Relaxed structures from a DFT study of an ordered monolayer of the phosphonic acid C11H23O3P (R-PO(OH)2 → RPO3H* + H*, R = undec-10-enyl, H* on a surface anion) on bare rutile SnO2(110)

They can include metastable forms, forms that only their symmetry keeps from distorting, and reference structures, such as a clean host or a free molecule. Many lattices were held, and may come from another functional. Learned potentials proposed many of the starting structures, and made any amorphous part.

A slab (22 C, 46 H, 38 O, 2 P and 16 Sn atoms), relaxed in rev-vdW-DF2 with the first 24 atoms held:
124
Lattice="5.2423 3.6658 0 -3.8451 5.4987 0 0 0 48" pbc="T T F"
O 0.697 4.582 1
O 3.318 6.415 1
Sn -0.614 3.666 2.164
Sn 2.007 5.498 2.164
O 0.594 1.937 2.285
O 3.216 3.77 2.285
O -1.823 5.394 2.286
O 0.799 7.226 2.286
Sn 2.619 1.833 2.57
Sn 5.24 3.666 2.57
O 0.697 4.582 3.616
O 3.318 6.415 3.616
O 2.619 1.833 4.556
O 5.24 3.666 4.556
Sn 0.696 4.582 5.634
Sn 3.317 6.415 5.634
O 0.139 2.589 5.745
O 2.76 4.421 5.745
O -1.367 4.743 5.744
O 1.254 6.576 5.744
Sn 1.308 0.917 5.898
Sn 3.93 2.749 5.898
O 2.619 1.833 7.166
O 5.24 3.666 7.166
O -1.931 2.77 7.776
O 0.679 4.593 7.777
Sn -0.622 3.674 9.122
Sn 2.001 5.507 9.09
Sn 2.61 1.847 9.239
O 0.553 1.988 9.172
O 3.181 3.825 9.154
O -1.8 5.358 9.218
O 0.824 7.191 9.211
Sn 5.23 3.676 9.255
O 0.724 4.574 10.455
O 3.31 6.391 10.456
O 2.579 1.915 11.282
O 5.184 3.715 11.323
O -1.384 4.78 12.395
Sn -1.953 2.798 12.541
Sn 0.666 4.611 12.54
Sn 1.304 0.956 12.623
O 0.107 2.618 12.558
Sn 3.891 2.768 12.631
O 1.238 6.584 12.586
O 2.724 4.48 12.746
O 2.612 1.834 13.918
O -3.819 5.463 13.922
O -1.819 3.114 14.626
O 0.376 4.544 14.661
H 1.351 9.127 14.942
H -1.002 7.328 15.127
P -0.598 3.596 15.437
H 1.853 4.389 15.611
O 0.313 2.418 15.903
H -0.066 1.501 16.219
O -0.704 7.42 16.266
O 2.437 4.436 16.419
O 4.887 3.767 16.483
H -1.806 5.277 16.651
P 3.465 3.304 16.839
C -1.156 4.436 16.931
H -0.242 4.867 17.383
H 2.457 6.764 17.402
C -1.876 3.484 17.894
H -1.235 2.606 18.095
H 1.183 2.688 18.38
C 3.271 3.271 18.619
H 3.254 4.33 18.931
H -2.832 5.053 19.034
C 2.01 2.541 19.097
H -1.633 6.955 19.109
H 0.329 8.322 19.055
C -2.262 4.127 19.231
H 1.304 6.454 19.477
H -1.351 4.435 19.784
C 2.144 6.838 20.093
H 2.75 5.95 20.348
H 1.152 4.035 20.396
H -0.266 1.883 20.453
C 1.577 3.017 20.484
H 2.464 3.115 21.141
C 0.566 2.094 21.154
H 1.041 8.376 21.156
H 1.047 1.118 21.355
H -0.182 6.188 21.437
C 1.581 7.438 21.385
H -2.827 4.061 22.054
C 0.638 6.483 22.123
H -0.54 3.605 22.235
H 1.179 5.549 22.366
C 0.003 2.666 22.454
H 3.496 5.064 22.518
H 0.842 2.951 23.12
C -0.919 1.7 23.192
H 3.34 2.503 23.161
H -0.362 0.77 23.416
H -1.723 5.804 23.426
C 0.035 7.066 23.402
C -0.916 6.108 24.122
H 0.851 7.357 24.092
H -2.053 3.201 24.267
H -0.379 5.18 24.39
C -1.503 2.266 24.485
H 1.994 4.655 24.508
H 1.778 2.154 25.093
H -0.68 2.55 25.17
C 2.815 4.946 25.194
H 3.369 4.017 25.42
H -3.317 5.401 25.433
C -1.544 6.72 25.383
C -2.519 5.812 26.069
H -0.756 7.023 26.096
H 1.697 6.443 26.276
C 2.218 5.491 26.499
H 0.343 4.315 26.57
C 1.261 4.529 27.135
H 3.034 5.736 27.203
C -2.49 5.484 27.363
H -3.237 4.82 27.805
H -1.712 5.868 28.03
C 1.454 3.911 28.303
H 0.728 3.201 28.703
H 2.351 4.096 28.902

A slab (22 C, 46 H, 38 O, 2 P and 16 Sn atoms), relaxed in rev-vdW-DF2 with the first 24 atoms held:
124
Lattice="-6.4663 3.6658 0 -5.2423 -3.6658 0 0 0 48" pbc="T T F"
O -7.167 -0.917 1
O -4.546 0.916 1
Sn -5.856 0 2.164
Sn -3.235 1.833 2.164
O -4.648 -1.729 2.285
O -9.686 -0.105 2.286
O -2.027 0.104 2.285
O -7.065 1.728 2.286
Sn -2.623 -1.833 2.57
Sn -0.002 0 2.57
O -7.167 -0.917 3.616
O -4.546 0.916 3.616
O -2.624 -1.833 4.556
O -0.003 0 4.556
Sn -7.167 -0.917 5.634
Sn -4.546 0.916 5.634
O -5.103 -1.077 5.745
O -9.231 -0.756 5.744
O -2.482 0.756 5.745
O -6.61 1.077 5.744
Sn -3.934 -2.749 5.898
Sn -1.313 -0.916 5.898
O -2.623 -1.833 7.166
O -0.002 0 7.166
O -7.167 -0.924 7.779
O -4.535 0.912 7.777
Sn -5.85 -0.003 9.094
Sn -3.232 1.828 9.124
O -4.673 -1.691 9.207
O -9.65 -0.154 9.183
O -2.056 0.145 9.195
O -7.032 1.68 9.18
Sn -9.084 1.827 9.246
Sn -6.464 3.658 9.245
O -7.14 -0.918 10.455
O -4.574 0.928 10.46
O -9.067 1.8 11.302
O -6.458 3.632 11.303
O -2.494 0.702 12.43
Sn -7.125 -0.981 12.533
O -9.186 -0.745 12.491
O -5.071 -1.055 12.61
Sn -10.401 0.904 12.611
Sn -4.536 0.94 12.557
Sn -7.774 2.713 12.631
O -6.596 1.024 12.697
O -6.465 3.641 13.908
O -2.663 -1.825 13.978
O -7.21 -1.333 14.583
H -8.938 1.118 14.689
O -4.331 1.26 14.652
H -0.108 -0.018 14.978
P -8.527 -1.459 15.397
O -9.126 -0.074 15.677
H -5.566 1.129 15.651
O -0.347 -0.14 16.347
O -6.241 1.001 16.402
H -2.658 0.323 16.701
H -8.72 1.001 16.741
C -3.01 1.333 16.949
P -6.913 2.236 17.116
H -4.017 1.218 17.386
O -8.394 1.74 17.375
H -6.284 -1.684 17.547
C -7.322 -1.602 17.911
H -7.564 -0.53 17.896
H -9.63 -0.176 18.635
H -4.583 -2.812 18.739
C -6.264 2.396 18.803
H -5.753 1.445 19.035
C -10.606 -0.076 19.134
C -7.411 -2.052 19.374
H -7.16 2.421 19.448
H -1.786 0.586 19.507
H -3.228 1.59 19.697
H -5.577 -1.046 19.895
H -7.021 -0.047 19.967
C -6.635 -1.049 20.225
H -3.561 -1.507 20.718
C -10.419 0.027 20.652
H -8.573 1.16 20.707
H -9.957 -0.906 21.031
H -11.42 0.073 21.127
C -9.594 1.225 21.126
C -6.679 -1.171 21.745
H -4.913 0.046 21.975
H -6.422 0.954 21.997
H -6.222 -2.118 22.083
H -7.731 -1.193 22.092
C -5.95 0.023 22.366
C -9.517 1.318 22.652
H -7.735 2.549 22.746
H -2.779 -0.205 22.771
H -4.078 -2.337 23.067
H -9.044 0.401 23.054
C -2.295 -1.121 23.162
C -5.9 0.066 23.89
H -4.167 1.352 23.932
H -5.699 2.218 24.058
H -5.399 -0.841 24.276
H -6.928 0.041 24.301
C -5.17 1.309 24.4
C -2.222 -1.044 24.689
H -0.478 0.235 24.787
H -2.011 1.109 24.81
H -3.248 -1.078 25.104
H -8.181 1.721 25.082
C -1.506 0.206 25.199
H -8.539 -0.929 25.811
C -5.007 1.342 25.923
H -4.513 0.399 26.229
C -9.431 -1.165 26.408
H -5.994 1.33 26.421
H -4.905 -2.056 26.7
C -1.422 0.283 26.729
H -0.949 -0.653 27.09
C -5.864 -2.21 27.213
H -2.432 0.309 27.175
C -9.672 -0.44 27.503
H -9.008 0.373 27.806
H -10.535 -0.632 28.147
C -6.212 -1.385 28.203
H -5.566 -0.561 28.514
H -7.155 -1.507 28.742

A slab (22 C, 46 H, 38 O, 2 P and 16 Sn atoms), relaxed in rev-vdW-DF2 with the first 24 atoms held:
124
Lattice="5.2423 3.6658 0 -3.8451 5.4987 0 0 0 48" pbc="T T F"
O 0.697 4.582 1
O 3.318 6.415 1
Sn -0.614 3.666 2.164
Sn 2.007 5.498 2.164
O 0.594 1.937 2.285
O 3.216 3.77 2.285
O -1.823 5.394 2.286
O 0.799 7.226 2.286
Sn 2.619 1.833 2.57
Sn 5.24 3.666 2.57
O 0.697 4.582 3.616
O 3.318 6.415 3.616
O 2.619 1.833 4.556
O 5.24 3.666 4.556
Sn 0.696 4.582 5.634
Sn 3.317 6.415 5.634
O 0.139 2.589 5.745
O 2.76 4.421 5.745
O -1.367 4.743 5.744
O 1.254 6.576 5.744
Sn 1.308 0.917 5.898
Sn 3.93 2.749 5.898
O 2.619 1.833 7.166
O 5.24 3.666 7.166
O 0.706 4.588 7.776
O 3.313 6.403 7.778
Sn -0.611 3.668 9.087
Sn 2.005 5.497 9.127
Sn -0.001 0.006 9.248
O 0.566 1.984 9.181
O 3.183 3.81 9.214
O -1.797 5.345 9.165
O 0.833 7.187 9.202
Sn -1.226 7.322 9.246
O -1.905 2.764 10.447
O 0.667 4.585 10.46
O 0.017 0.02 11.315
O -1.236 7.263 11.298
O 2.754 4.401 12.399
Sn -1.9 2.721 12.519
O 1.272 6.585 12.479
O 0.154 2.598 12.636
Sn 3.907 2.734 12.577
Sn 0.714 4.592 12.563
O -1.345 4.711 12.687
Sn -2.536 6.391 12.668
O 2.611 1.849 13.925
O 5.176 3.632 13.972
O 3.246 6.088 14.551
O 0.961 4.868 14.67
H 1.535 8.44 14.688
H 2.323 1.982 14.964
H -0.466 4.973 15.427
P 1.977 5.849 15.411
O 1.269 7.162 15.772
O -1.367 4.928 15.888
O 1.827 1.909 16.261
H 3.11 4.106 16.575
H 1.686 8.3 16.804
C 2.516 4.976 16.9
P -1.873 6.038 16.885
H -0.981 2.492 17.375
H 1.61 4.566 17.38
O -3.247 5.428 17.378
C 3.301 5.886 17.851
H 0.184 6.491 17.852
H 2.745 6.828 17.996
C -0.742 6.066 18.278
H -0.535 5.014 18.542
H 4.201 4.394 19.155
C 3.566 5.294 19.238
H 2.369 2.371 19.255
C -1.136 6.855 19.529
H -0.06 2.997 19.644
H 2.608 4.977 19.698
H 0.871 7.522 19.947
H -1.981 6.357 20.04
C -1.003 2.675 20.13
H -1.65 3.575 20.168
C 0.076 6.945 20.461
H 0.488 5.927 20.61
H -0.017 1.363 21.548
C -0.69 2.243 21.561
H 3.21 3.076 21.702
H 0.862 3.721 21.825
C -0.193 7.568 21.827
H 3.622 5.58 22.066
H 1.828 8.275 22.113
C -0.042 3.373 22.364
H -0.733 4.24 22.391
H -0.947 6.962 22.37
C 1.083 7.666 22.664
H 1.53 6.658 22.763
H 1.029 2.122 23.769
C 0.348 2.995 23.791
H 4.258 3.765 23.961
H 1.914 4.474 23.974
C 0.876 8.262 24.054
H -0.553 2.669 24.347
H -2.333 5.304 24.273
C 1.023 4.142 24.543
H 0.342 5.013 24.585
H 0.154 7.639 24.619
C -3.068 4.707 24.852
H 2.617 7.364 24.963
H 2.109 2.877 25.913
C 1.452 3.768 25.97
H 0.173 0.849 26.13
H 3.109 5.21 26.181
C -3.25 5.331 26.234
H -1.191 5.963 26.424
H 0.566 3.472 26.562
C 2.18 4.878 26.665
H 1.253 8.412 26.813
C -1.937 5.405 27.026
H -1.53 4.385 27.158
C 1.781 5.48 27.789
H 2.356 6.292 28.241
H 1.414 1.611 28.344
H 0.863 5.187 28.305
C -2.094 6.065 28.361
C -1.872 5.476 29.539
H -1.536 4.436 29.602
H -2.015 6.005 30.483

A slab (22 C, 46 H, 54 O, 2 P and 24 Sn atoms), relaxed in rev-vdW-DF2 with the first 36 atoms held:
148
Lattice="-9.0874 1.8329 0 1.2239 -7.3316 0 0 0 48" pbc="T T F"
O -0.701 -4.583 1
O -7.167 -0.917 1
O -4.546 0.916 1
Sn -2.011 -5.499 2.164
Sn 0.61 -3.666 2.164
Sn -5.856 0 2.164
O -5.841 -5.604 2.286
O -3.22 -3.771 2.286
O -7.269 -3.562 2.285
O -0.599 -1.938 2.286
O -4.648 -1.729 2.285
O -2.027 0.104 2.285
Sn -5.245 -3.666 2.57
Sn -2.623 -1.833 2.57
Sn -0.002 0 2.57
O -0.701 -4.583 3.616
O -7.167 -0.917 3.616
O -4.546 0.916 3.616
O -5.245 -3.666 4.556
O -2.624 -1.833 4.556
O -0.003 0 4.556
Sn -0.701 -4.582 5.634
Sn -7.167 -0.917 5.634
Sn -4.546 0.916 5.634
O -1.258 -6.576 5.745
O -2.765 -4.422 5.744
O -7.725 -2.91 5.745
O -0.144 -2.589 5.744
O -5.103 -1.077 5.745
O -6.61 1.077 5.744
Sn -6.555 -4.582 5.898
Sn -3.934 -2.749 5.898
Sn -1.313 -0.916 5.898
O -5.245 -3.666 7.166
O -2.623 -1.833 7.166
O -0.002 0 7.166
O -0.703 -4.581 7.775
O -7.16 -0.929 7.776
O -4.537 0.911 7.774
Sn -2.006 -5.498 9.11
Sn 0.611 -3.67 9.106
Sn -5.854 -0.005 9.094
O -5.806 -5.653 9.167
O -3.189 -3.815 9.202
Sn -5.246 -3.676 9.248
O -7.298 -3.519 9.188
O -0.563 -1.985 9.17
Sn -2.615 -1.833 9.243
O -4.676 -1.692 9.224
O -2.054 0.149 9.188
Sn -9.085 1.829 9.253
O -3.341 -6.41 10.44
O -0.689 -4.58 10.455
O -7.173 -0.903 10.459
O -5.276 -3.697 11.315
O -2.578 -1.83 11.299
O -9.035 1.777 11.302
O -1.244 -6.61 12.448
O -2.749 -4.427 12.472
Sn -3.927 -2.748 12.547
O -5.092 -1.067 12.54
Sn -7.156 -0.94 12.538
Sn -4.518 0.908 12.514
Sn -0.679 -4.626 12.551
O -7.713 -2.931 12.557
O -0.13 -2.64 12.638
Sn -6.559 -4.62 12.685
Sn -1.27 -0.929 12.655
O -6.571 1.047 12.688
O -2.682 -1.806 13.947
O -5.214 -3.611 13.961
O -0.007 -0.01 13.974
O -3.081 -6.237 14.613
O -0.906 -4.802 14.63
O -7.102 -1.122 14.596
H -4.619 -3.927 14.718
H -2.562 -2.463 14.712
H -8.736 1.157 15.059
P -2.254 -5.094 15.361
O -3.116 -3.842 15.521
H -5.349 0.511 15.649
P -7.321 -0.444 15.949
O -8.49 0.568 15.978
O -5.978 0.246 16.406
H -6.086 -3.032 16.482
H -3.302 -0.565 16.451
H -1.632 0.023 16.465
H 0.569 -4.096 16.763
C -1.891 -5.801 16.979
C -2.598 0.088 16.997
C -7.659 -1.702 17.17
C -6.475 -2.638 17.438
H -2.839 -5.726 17.542
H -1.186 -5.113 17.476
H -5.225 -5.082 17.843
H -7.646 -4.41 17.818
H -5.649 -2.066 17.899
H -1.168 -2.09 17.931
H -2.877 -2.511 18.071
H -7.992 -1.201 18.096
C -6.887 -3.798 18.343
C -2.442 -0.418 18.433
C -2.077 -1.9 18.534
C -5.723 -4.697 18.751
H -3.388 -0.241 18.982
H -1.675 0.185 18.955
H -5.8 0.1 19.111
H -8.18 0.896 19.069
H -4.964 -4.099 19.295
H -7.382 -3.398 19.251
H -0.668 -4.095 19.494
C -7.403 1.462 19.619
H -2.385 -4.427 19.746
C -1.845 -2.342 19.981
C -6.275 0.513 20.022
C -1.534 -3.832 20.133
H -5.161 -2.002 20.408
H -1.019 -1.749 20.419
H -7.556 -1.19 20.403
H -6.677 -5.488 20.533
H -5.482 1.082 20.549
H -2.738 -2.097 20.587
C -6.753 -0.628 20.92
H -0.104 -6.028 21.051
C -5.641 -1.597 21.32
H -1.817 -6.329 21.356
C -1.232 -4.251 21.572
H -6.952 -3.281 21.632
C -0.946 -5.747 21.713
H -4.554 -4.204 21.675
H -7.221 -0.204 21.829
H -0.362 -3.676 21.942
H -4.85 -1.05 21.868
H -2.08 -3.971 22.224
C -6.145 -2.761 22.187
C -5.07 -3.745 22.53
H -2.387 -0.974 23.043
H -6.602 -2.367 23.113
C -0.605 -6.165 23.152
C -1.55 -0.301 23.278
H 0.269 -5.589 23.507
C -0.372 -0.829 23.621
H -0.228 -1.91 23.683
H -1.454 -5.89 23.808
C -4.696 -4.082 23.768
H -8.596 1.635 23.856
H -3.897 -4.803 23.951
H -5.179 -3.646 24.647

A slab (22 C, 46 H, 54 O, 2 P and 24 Sn atoms), relaxed in rev-vdW-DF2 with the first 36 atoms held:
148
Lattice="7.8635 5.4987 0 -3.8451 5.4987 0 0 0 48" pbc="T T F"
O 0.697 4.582 1
O 3.318 6.415 1
O 5.939 8.248 1
Sn -0.614 3.666 2.164
Sn 2.007 5.498 2.164
Sn 4.628 7.331 2.164
O 0.594 1.937 2.285
O 3.216 3.77 2.285
O -1.823 5.394 2.286
O 5.837 5.603 2.285
O 0.799 7.226 2.286
O 3.42 9.059 2.286
Sn 2.619 1.833 2.57
Sn 5.24 3.666 2.57
Sn 7.861 5.499 2.57
O 0.697 4.582 3.616
O 3.318 6.415 3.616
O 5.939 8.248 3.616
O 2.619 1.833 4.556
O 5.24 3.666 4.556
O 7.861 5.499 4.556
Sn 0.696 4.582 5.634
Sn 3.317 6.415 5.634
Sn 5.939 8.248 5.634
O 0.139 2.589 5.745
O 2.76 4.421 5.745
O -1.367 4.743 5.744
O 5.381 6.254 5.745
O 1.254 6.576 5.744
O 3.875 8.409 5.744
Sn 1.308 0.917 5.898
Sn 3.929 2.749 5.898
Sn 6.551 4.582 5.898
O 2.619 1.833 7.166
O 5.24 3.666 7.166
O 7.861 5.499 7.166
O 0.694 4.579 7.777
O 3.323 6.416 7.774
O 5.938 8.246 7.776
Sn -0.611 3.668 9.109
Sn 2.003 5.496 9.093
Sn 4.63 7.333 9.108
Sn 0.005 0.005 9.244
O 0.568 1.987 9.178
Sn 5.234 3.66 9.246
O 3.182 3.816 9.183
O -1.786 5.351 9.176
O 5.805 5.643 9.218
O 0.828 7.179 9.172
O 3.448 9.018 9.211
Sn 2.62 1.833 9.255
O -1.918 2.758 10.443
O 3.293 6.415 10.442
O 0.705 4.591 10.473
O -3.798 5.527 11.297
O -1.208 7.327 11.31
O 1.355 9.118 11.312
O 5.376 6.247 12.412
O 0.139 2.573 12.55
Sn 6.553 4.595 12.524
Sn 3.332 6.419 12.513
Sn 5.954 8.226 12.529
O 3.881 8.416 12.468
Sn 0.706 4.557 12.564
O -1.36 4.709 12.588
O 2.775 4.439 12.657
Sn -2.498 6.415 12.681
O 1.284 6.549 12.695
Sn 0.07 8.221 12.689
O 7.788 5.529 13.94
O 5.263 3.747 13.956
O -1.21 7.311 13.986
O 0.567 4.377 14.631
O 3.569 6.638 14.615
O 5.762 8.035 14.603
H 1.995 8.911 14.709
H 4.045 10.345 14.697
H -0.668 6.781 15.108
P 4.417 7.774 15.344
O 3.58 9.042 15.506
H 2.701 5.824 15.648
P 0.647 5.095 15.978
O -0.175 6.412 16.021
H 4.988 5.087 16.131
O 2.144 5.377 16.376
H 0.577 2.069 16.511
H 6.461 5.723 16.859
C 5.367 5.67 16.987
C 4.757 7.078 16.966
H -1.015 3.886 17.12
C 0.066 4.026 17.291
C 0.799 2.682 17.404
H 1.892 2.847 17.404
H 3.772 7.075 17.465
H 5.376 7.808 17.515
H 1.487 8.456 17.459
H -2.965 5.444 17.983
H 0.168 4.612 18.224
H 3.899 4.87 18.34
C 5.002 4.933 18.277
C 1.747 9.027 18.371
H 2.852 9.094 18.387
H -0.703 1.783 18.688
C 0.392 1.937 18.678
C -2.758 6.088 18.862
H -1.661 6.241 18.878
H 1.835 6.314 18.86
H 5.326 5.528 19.154
H 0.16 8.11 19.518
H 5.118 8.856 19.506
H 0.609 2.578 19.556
C 1.255 8.262 19.599
C 1.945 6.913 19.784
H 3.034 7.077 19.908
H 7.407 5.232 20.114
C -3.204 5.374 20.14
H 2.093 4.181 20.265
C -2.532 4.021 20.367
H -1.432 4.15 20.388
H 1.407 8.877 20.509
H 0.341 5.914 20.846
H -3.011 6.026 21.014
C 1.424 6.115 20.978
H 5.268 6.806 21.011
C 2.166 4.796 21.184
H 3.244 4.998 21.323
H 3.772 8.735 21.642
H 2.394 2.016 21.722
C 4.875 8.836 21.655
H -1.256 2.049 21.895
H 1.505 6.731 21.895
C 5.505 7.461 21.873
H 0.569 3.773 22.218
C 1.645 3.988 22.382
H -2.759 3.992 22.518
C 2.391 2.704 22.58
H 5.315 4.668 22.585
H 3.923 6.728 23.146
C 5.031 6.784 23.169
H 1.707 4.6 23.301
C 5.597 5.408 23.348
C 3.06 2.363 23.683
H -0.25 6.912 23.759
H 5.299 7.414 24.035
C 6.414 5.036 24.336
H 2.96 9.517 24.404
H 3.098 3.023 24.555
H 6.718 5.737 25.119

A slab (22 C, 46 H, 54 O, 2 P and 24 Sn atoms), relaxed in rev-vdW-DF2 with the first 36 atoms held:
148
Lattice="-9.0874 1.8329 0 1.2239 -7.3316 0 0 0 48" pbc="T T F"
O -0.701 -4.583 1
O -7.167 -0.917 1
O -4.546 0.916 1
Sn -2.011 -5.499 2.164
Sn 0.61 -3.666 2.164
Sn -5.856 0 2.164
O -5.841 -5.604 2.286
O -3.22 -3.771 2.286
O -7.269 -3.562 2.285
O -0.599 -1.938 2.286
O -4.648 -1.729 2.285
O -2.027 0.104 2.285
Sn -5.245 -3.666 2.57
Sn -2.623 -1.833 2.57
Sn -0.002 0 2.57
O -0.701 -4.583 3.616
O -7.167 -0.917 3.616
O -4.546 0.916 3.616
O -5.245 -3.666 4.556
O -2.624 -1.833 4.556
O -0.003 0 4.556
Sn -0.701 -4.582 5.634
Sn -7.167 -0.917 5.634
Sn -4.546 0.916 5.634
O -1.258 -6.576 5.745
O -2.765 -4.422 5.744
O -7.725 -2.91 5.745
O -0.144 -2.589 5.744
O -5.103 -1.077 5.745
O -6.61 1.077 5.744
Sn -6.555 -4.582 5.898
Sn -3.934 -2.749 5.898
Sn -1.313 -0.916 5.898
O -5.245 -3.666 7.166
O -2.623 -1.833 7.166
O -0.002 0 7.166
O -3.326 -6.412 7.774
O -0.711 -4.571 7.775
O -7.162 -0.914 7.772
Sn -2.013 -5.496 9.1
Sn 0.611 -3.661 9.093
Sn -5.856 -0.001 9.108
O -5.811 -5.65 9.186
O -3.191 -3.81 9.223
O -7.302 -3.513 9.165
O -0.566 -1.978 9.189
Sn -2.62 -1.825 9.244
O -4.677 -1.688 9.205
O -2.059 0.154 9.171
Sn 1.221 -7.326 9.254
Sn -5.252 -3.669 9.252
O -7.175 -0.926 10.45
O -4.533 0.911 10.442
O -0.681 -4.593 10.452
O 1.186 -7.272 11.304
O -5.304 -3.67 11.315
O -2.584 -1.815 11.305
Sn -3.337 -6.402 12.525
Sn -0.71 -4.565 12.526
O -2.77 -4.428 12.503
Sn -3.935 -2.755 12.546
O -5.11 -1.074 12.472
Sn -7.172 -0.874 12.534
O -6.622 1.107 12.466
O -1.284 -6.552 12.623
O -0.137 -2.579 12.57
Sn -6.6 -4.58 12.695
O -7.731 -2.858 12.698
Sn -1.302 -0.886 12.663
O -2.63 -1.897 13.943
O -5.17 -3.694 13.964
O -0.015 -0.02 13.99
O -0.861 -4.438 14.591
O -4.763 0.781 14.595
H -5.287 -3.047 14.729
H -3.199 -1.562 14.713
O -6.904 -0.707 14.658
H 0.499 -6.939 15.106
P -5.514 -0.351 15.358
H -7.578 -1.872 15.499
O -4.68 -1.619 15.531
O -0.164 -6.58 15.905
P -0.251 -5.029 15.862
O -7.858 -2.682 16.055
H -4.686 -4.924 16.402
H -6.305 -5.603 16.626
H -0.698 -2.393 16.661
H -2.315 -4.46 16.842
C -5.28 -5.602 17.041
C -5.905 0.32 16.984
C -1.274 -4.424 17.21
H -6.553 -0.42 17.488
H -4.937 0.298 17.52
C -0.858 -2.989 17.581
H -2.774 -2.025 17.871
H -5.136 -2.989 17.967
H -1.193 -5.101 18.074
H 0.121 -3.031 18.095
H -0.828 -0.38 18.187
H -6.78 -3.53 18.304
C -5.282 -5.086 18.483
C -1.866 -2.253 18.464
C -5.732 -3.635 18.641
H -4.254 -5.184 18.89
C -1.261 -0.964 19.021
H -5.916 -5.742 19.111
H -3.057 0.241 19.103
H -2.189 -2.904 19.3
H 0.174 -5.614 19.626
H -5.354 -1.051 19.605
H -0.417 -1.224 19.692
C -2.246 -0.084 19.786
H -7.024 -1.52 19.958
C -5.595 -3.144 20.083
C -5.974 -1.676 20.275
C -0.346 -6.196 20.413
H -4.546 -3.288 20.413
H -2.129 -4.96 20.52
H -2.74 -0.678 20.58
H -6.211 -3.777 20.752
H -0.233 -3.408 20.947
H 0.451 -6.543 21.098
C -1.299 -5.282 21.181
H -5.574 0.896 21.17
H -7.221 0.453 21.638
C -5.8 -1.184 21.712
C -0.602 -4.053 21.767
C -6.156 0.291 21.89
H -1.774 -5.856 22
H -4.748 -1.346 22.026
H -2.406 -2.895 22.168
H 0.296 -4.381 22.326
H -6.417 -1.802 22.393
H -4.467 -4.395 22.737
C -1.498 -3.232 22.703
H -2.254 -0.564 22.92
C -0.793 -2.051 23.297
C -1.27 -0.804 23.334
C -5.888 0.814 23.31
C -4.969 -5.058 23.455
H -1.846 -3.898 23.519
H -4.818 0.639 23.546
H 0.196 -2.255 23.731
H -0.703 0.016 23.78
H -6.468 0.232 24.049
C -5.791 -4.522 24.36
H -5.965 -3.445 24.409
H -6.31 -5.142 25.098

A slab (11 C, 23 H, 35 O, 1 P and 16 Sn atoms), relaxed in rev-vdW-DF2 with the first 24 atoms held:
86
Lattice="-6.4663 3.6658 0 -5.2423 -3.6658 0 0 0 48" pbc="T T F"
O -7.167 -0.917 1
O -4.546 0.916 1
Sn -5.856 0 2.164
Sn -3.235 1.833 2.164
O -4.648 -1.729 2.285
O -9.686 -0.105 2.286
O -2.027 0.104 2.285
O -7.065 1.728 2.286
Sn -2.623 -1.833 2.57
Sn -0.002 0 2.57
O -7.167 -0.917 3.616
O -4.546 0.916 3.616
O -2.624 -1.833 4.556
O -0.003 0 4.556
Sn -7.167 -0.917 5.634
Sn -4.546 0.916 5.634
O -5.103 -1.077 5.745
O -9.231 -0.756 5.744
O -2.482 0.756 5.745
O -6.61 1.077 5.744
Sn -3.934 -2.749 5.898
Sn -1.313 -0.916 5.898
O -2.623 -1.833 7.166
O -0.002 0 7.166
O -7.172 -0.916 7.779
O -4.544 0.921 7.78
Sn -8.477 -1.831 9.125
Sn -5.855 -0.002 9.102
Sn -2.62 -1.829 9.242
O -4.675 -1.689 9.201
O -9.656 -0.146 9.205
Sn -0.006 -0.001 9.243
O -2.058 0.151 9.171
O -7.033 1.684 9.193
O -7.148 -0.916 10.462
O -4.551 0.9 10.46
O -2.614 -1.802 11.302
O -0.031 -0.002 11.302
O -9.236 -0.741 12.425
O -2.464 0.732 12.503
Sn -4.533 0.922 12.55
Sn -3.946 -2.731 12.558
O -5.118 -1.054 12.618
Sn -7.174 -0.929 12.559
O -6.601 1.063 12.635
Sn -7.767 2.732 12.659
O -5.233 -3.609 13.958
O -2.679 -1.826 13.963
O -7.438 -1.035 14.612
O -4.347 1.136 14.593
H -11.115 -0.252 14.734
H -9.063 1.171 14.733
P -8.779 -1.409 15.34
O -9.646 -0.159 15.557
H -2.144 -0.135 15.783
H -6.24 -2.762 16.639
C -1.981 0.409 16.729
H -7.252 1.571 16.842
C -3.072 1.478 16.896
H -4.006 1.031 17.279
H -8.012 -1.4 17.605
C -7.264 2.088 17.824
H -2.922 -1.172 17.855
C -1.974 -0.602 17.877
H -6.313 2.653 17.879
H -5.994 -0.379 17.979
H -1.96 -0.067 18.847
H -8.253 0.456 18.835
C -7.321 1.044 18.941
C -6.118 0.101 18.972
H -4.91 -2.388 19.058
H -5.197 0.692 19.139
H -7.146 -1.557 19.911
H -7.405 1.551 19.922
C -5.019 -1.928 20.06
C -6.214 -0.975 20.054
H -10.285 -0.802 20.06
H -4.088 -1.357 20.236
H -0.846 0.086 20.945
H -6.309 -0.488 21.043
C -10.464 -0.351 21.046
C -5.134 -3.041 21.112
H -8.849 -1.4 21.939
H -5.195 -2.603 22.124
C -9.667 -0.687 22.063
H -9.805 -0.261 23.061
